First-principles data

PET-OMAD-S (machine-learned potential) run on rock-salt ZrN finished: enthalpy of formation = -1.97 eV atom⁻¹ [expt.: formation enthalpy -365.3 kJ/mol (fcc metal lattice, 298 K)]
PBEsol run on ReNa5O6 (space group C2/m) finished: average nearest-neighbor distance around Na (CN = 4) = 2.321 angstrom